Computed values

Formula, System, Theory, Remark, Al 2p3/2 BE shift from the substrate signal [eV], Initial-state term of ΔE_B(Al 2p3/2) relative to the substrate line [eV], Final-state component of the Al 2p3/2 CLS (referenced to the substrate line) [eV]
pristine α-Al2O3(0001), "surface Al atom (bonded to 3 O, and to O of the adsorbate; 0.5 Å above the adsorbate-free surface's top heavy atom) beside intact adsorbed CF3COOH, adsorption density 0.73 nm⁻²", r2SCAN ΔSCF on r2SCAN+rVV10 geometries, "its lab check passed, but had no case like this; at best metastable, as a reacted form is lower; a bond of the surface opens", 0.00, -0.46, 0.46